{"compound": "HfSnO4", "space_group": "I41/a, tetragonal", "method": "PBEsol", "remark": "doubtful: it includes the strain energy of another functional's geometry", "energy of mixing from HfO2 and SnO2 in the P42/nmc structure [meV/atom]": -17.54}